Calculated properties

bixbyite indium sesquioxide (space group No. 206), Mg-Sn pair (MgIn–SnIn), charge +1, spin 1/2, on the In site with 6 O at a mean 2.18 Å and the In site with 6 O at a mean 2.19 Å, about C1 symmetry, nucleus: In with 6 O at 2.16 to 2.29 Å, 2.29 Å from the atom with the most spin
functional: HSE06
remark: the isotropic part lacks core polarization
principal ¹¹⁵In hyperfine value (smallest in size): -55.3 MHz
principal ¹¹⁵In hyperfine value (middle in size): -56.7 MHz
principal ¹¹⁵In hyperfine value (largest in size): -62.4 MHz